[HSE06] beta-Si3N4, complex of a B atom occupying a Si lattice site and a C atom occupying a N lattice site (BSi–CN), N site in a shell of 3 Si, mean radius 1.73 Å, charge states 0 and -1 with net moments of 0 μB and 1 μB respectively: transition level ε(0/−1) measured from the VBM = 1.68 eV, transition level ε(0/−1) measured down from the CBM = 4.09 eV
[r²SCAN on r²SCAN+rVV10 geometries] TMS-functionalized α-cristobalite SiO2(101) with 2.4 O-TMS and 2.4 OH per nm², intact adsorbed SnCl4, areal coverage of 0.61 per square nanometer (remark: one of several forms of this termination): adsorbate-induced vacuum level shift relative to the adsorbate-free surface = 0.52 eV
[r²SCAN+rVV10] a free-standing (110) film of 8 cation layers cut from polar orthorhombic (Pca21) HfO2, polar axis c, with 1 × (O added as a peroxide) on each face per 36 Å² cell (remark: not checked against measurements): mean d(M–O_3c) at the surface = 2.09 angstrom, mean QTAIM charge of surface O with 3 nearest-neighbour cations = -1.30 e, mean bond length of peroxide O bound to 1 cation (at the surface) = 2.07 Å, mean Bader charge of peroxide O bound to 1 cation (at the surface) = -0.63 e, ⟨d⟩ of peroxide O bound to 2 cations, surface = 2.22 angstrom, average Bader charge of peroxo O coordinated by 2 cations at the surface = -0.75 e
[rev-vdW-DF2] Co(CO)3(NO) adsorbed on Si-terminated CoSi2(111) precovered with 2.7 N(CH3)2 per nm², 1.12 nm² cell: intramolecular Co–C bond length of the adsorbed species = 1.79 angstrom, intramolecular C–O bond length of the adsorbed species = 1.15 angstrom, intramolecular Co–N bond length of the adsorbed species = 1.66 angstrom, intramolecular N–O bond length of the adsorbed species = 1.16 angstrom
[transition-state theory on r²SCAN+rVV10] a single Mg adatom at a close-packed step of Cu(100) (remark: this method missed its lab check on barriers; the prefactor is assumed, and may be tenfold off): kex,down per path (T = 25 °C) = 73 s⁻¹, kex,down per path (T = 100 °C) = 11000 s⁻¹, kex,down per path (T = 250 °C) = 3.1e+06 s⁻¹, kex,down per path (T = 400 °C) = 7.2e+07 s⁻¹
[PBEsol] Al-decorated Σ9 (114)[1-10] symmetric tilt grain boundary in fcc Ir, 0.8 solute atoms/nm² (remark: the same calculation in r2SCAN missed its lab check; a lower structure may exist): ΔE_seg of the lowest-energy segregation site vs. the most stable bulk Ir site (negative = favourable) = -0.42 eV
[PBEsol] Co (P63/mmc), (4-1-30)-oriented surface, vicinal, unreconstructed, terrace plane: (10-10), terrace termination: short d12, edge termination: 2nd lowest PBEsol energy, min. CN: 5 (Co) (remark: not checked against measurements): work function φ = 4.47 eV; vs experiment: Co (phase not stated): work function = 5 eV (typical literature value)
[RPBE//rev-vdW-DF2] reaction Si2Cl6* → 2 SiCl3* on Si-terminated IrSi(011) (axes b < a < c) precovered with 3.8 PF3 per nm², periodic surface cell of 1.57 square nanometres (remark: only an estimate, as no saddle converged; the clean surface's value is doubtful; it binds differently on the clean surface): transition-state energy relative to that on the clean surface, both referenced to the gas phase = 3.47 eV
[ωB97M-V//r²SCAN+rVV10] CF2 adsorbed on F-terminated Si(111), with one F on each top Si atom, undissociated, 0.87 molecules/nm² (remark: not checked against measurements; an idealized termination; at best metastable, as a reacted form is lower in r2SCAN+rVV10): Ead (negative values indicate attraction to the surface) = -0.20 eV
[PBE0-D3(BJ)//ωB97X-D3(BJ)] the gas-phase dissociative electron attachment e⁻ + Fe(CO)4(PF3) → Fe(CO)4 + PF3⁻ (remark: not checked against measurements; the double hybrid and the other functionals disagree; a ground state's spin is unsure): minimum energy thermochemically required for the reaction at 0 K = 1.75 eV
[B3LYP-D4/C-PCM] TS1 for aqueous Br2 oxidation of the Al-N bond in the AlN cluster Al(OH)2(H2O)-NH2, 3 further explicit waters, etchant at 1 mol/L, multistep oxidation; at this point: N-Br forms: Al(central)–N(leaving) bond length = 1.836 angstrom, abs(ν_imag) = 52 cm⁻¹
[r2SCAN] bare Mo(110) surface, one impact of a neutral 25 eV Ar atom, normal incidence, aimed 0.1 Å from the topmost Mo atom, impact parameters 0.10 Å to top-layer Mo and 1.47 Å to Mo lying 2.1 Å below the top, slab temperature 0 K, at maximum force on the projectile (remark: not checked against measurements; one trajectory, not a mean): potential energy referenced to the undisturbed surface and a distant projectile = 18.76 eV
[LAK on r²SCAN geometries] amorphous In-Ga-O with In:Ga = 1:5, Ga atom (bonded to 4 O; 3.19 Å from the defect) at an O vacancy holding one H (charge -1; as H on metal; the missing O was bonded to 4 Ga; nearest metals Ga at 1.4 Å, Ga at 1.8 Å, Ga at 2.3 Å, Ga at 2.5 Å and Ga at 3.3 Å) (remark: such values missed their lab check; a learned potential made the glass; it may ionize in a larger cell; metals trap two of the electrons, and in HSE06 such forms are almost never as stable as charge +1): nuclear quadrupole coupling constant C_Q of ⁷¹Ga = 20.8 MHz
[r²SCAN on r²SCAN+rVV10 geometries] a-Y2Si2O7, reaction Y-O + NH3 → Y-NH2 + H-O of one molecule with one Y-O bond, typical-bond average, N = 3 (remark: barely checked against measurements; a learned potential made the glass; probably about 0.2 eV too low, to judge by coupled cluster on molecules; the search is unsure in glasses with a metal; at some sites the attacked bond doesn't fully break): ETS (vs. free gas + empty glass) = 2.72 eV
[r2SCAN] monoclinic ZrO2, vacancy-mediated F diffusion on the O sublattice, path: the lowest for long-range travel within one plane, charge +1 (remark: a rival form or path lies close; not checked against measurements): diffusion barrier at -1.5% volume change under isotropic (hydrostatic) strain = 2.441 eV, diffusion barrier at +1.5% volume change under isotropic (hydrostatic) strain = 2.456 eV, hopping barrier for (001) biaxial strain of -2% = 2.399 eV, hopping barrier for (001) biaxial strain of +2% = 2.417 eV, activation energy for migration with uniaxial stress along [100] giving -1% strain = 2.450 eV, activation energy for migration with uniaxial stress along [100] giving +1% strain = 2.430 eV
[r2SCAN] F-43m InAs containing 5.6×10²⁰ cm⁻³ of Zr_In defects (3.12% of In sites), periodic array of neutral dopants, at the undoped r2SCAN+rVV10 lattice, site symmetry 222, no spin-orbit coupling (remark: the same calculation in HSE06 missed its lab check; another form is close in energy, and other methods may prefer it; dopant states pin the Fermi level, so the carrier count is an estimate): calculated Eg(doped) − Eg(undoped), taken between host-like band edges = 0.190 eV
[DD-PBE0 on HSE06 geometries] wurtzite GaN (P63mc), F on N's site next to Zn on Ga's site, charge 0, spin 1/2, about C1 symmetry, nucleus: N with 4 Ga at 1.94 to 1.96 Å, 1.96 Å from the atom with the most spin, the lower in isotropic coupling's size of 2 such (remark: this charge is never the stable one): ¹⁴N isotropic hyperfine coupling constant = 25.9 MHz, dipolar hyperfine coupling T of ¹⁴N (A∥ = A_iso + 2T) = 2.60 MHz, ¹⁴N quadrupole coupling constant e²qQ/h = -0.20 MHz, Voronoi spin population of the atom = 0.059 electrons
[HSE06 on r²SCAN geometries] amorphous In-Zn-O with In:Zn = 1:1, O atom (bonded to 3 In and 1 Zn; 3.80 Å from the defect) at interstitial H (charge -1; as H on metal; nearest metals In at 1.8 Å, Zn at 2.6 Å, In at 3.1 Å, Zn at 3.1 Å and Zn at 3.1 Å) (remark: such values missed their lab check; a learned potential made the glass; usually not the lowest form at this charge; the sign means little, as η is near 1): electric quadrupole coupling constant C_Q of the O-17 nucleus = 1.63 MHz
[rev-vdW-DF2 on r²SCAN+rVV10 geometries] a-La2O3, reaction La-O + HCl → La-Cl + H-O of one molecule with one La-O bond, at one 2.78 Å bond picked for a low transition state and for a low product, with the attacked La bonded to 7 O, and the leaving O to 4 La at angles of 83°, 103° and 163° to the bond (remark: the same calculation in r2SCAN+rVV10 missed its lab check on reaction energies; a learned potential made the glass; other bonds change too; the search is unsure in glasses with a metal; the molecule falls apart with no barrier; counted from a lower form of the glass): overall reaction energy from the free gas molecule and guest-free glass to the product (negative if downhill) = -2.59 eV
[LAK on r²SCAN geometries] amorphous In-Zn-O with In:Zn = 5:1, O atom (bonded to 4 In at 2.14 to 2.29 Å), defect-free quenched configuration #3 (remark: such values missed their lab check; a learned potential made the glass): electric quadrupole coupling constant C_Q of the O-17 nucleus = 1.59 MHz
[r²SCAN ΔSCF] cubic InP (F-43m), complex of a Mg atom occupying an In lattice site and antisite P on the In sublattice (MgIn–PIn), charge -1, atom: Mg with 4 P at 2.49 to 2.59 Å, part of the defect (remark: such values missed their lab check, which had only other elements; one k-point can split like atoms by about 0.3 eV; the frozen core may make Mg's shifts 10 to 20% too large): Mg 2p core-level binding energy shift relative to substitutional Mg on the In site in charge state -1 = 0.27 eV, initial-state component of the Mg 2p XPS chemical shift, referenced to magnesium substituting for indium in the -1 charge state = 0.29 eV, final-state contribution to the Mg 2p core-level shift relative to Mg on the In site in charge state -1 = -0.02 eV
[optB88-vdW//rev-vdW-DF2] CH3C(O)2CHC(O)O* dissociation to CH3C(O)2CHCO* + O* at the (100) surface of rhodium (remark: the same calculation in rev-vdW-DF2 missed its lab check): forward activation barrier from the adsorbed reactant = 1.05 eV
[r2SCAN] PtAl2 (Fm-3m), O at a vacancy of Pt near Pt on Al's site: Δr(O, nearest ideal Pt site) = 1.27 angstrom
[transition-state theory on r²SCAN+rVV10] bare Al(111) surface, reaction NH3 → NH2* + H* (dissociative adsorption), 1.10 nm² simulation cell (remark: this method missed its lab check on barriers): log rate (base 10, s⁻¹ per free site) with the gas at 1 Torr as the initial state, at 100 °C = -3.2, log rate (base 10, s⁻¹ per free site) with the gas at 1 Torr as the initial state, at 200 °C = -1.9, log rate (base 10, s⁻¹ per free site) with the gas at 1 Torr as the initial state, at 300 °C = -1.1, log rate (base 10, s⁻¹ per free site) with the gas at 1 Torr as the initial state, at 400 °C = -0.4, lg(k/s⁻¹), adsorbed state → TS, at 100 °C = -2.6, lg(k/s⁻¹), adsorbed state → TS, at 200 °C = 0.6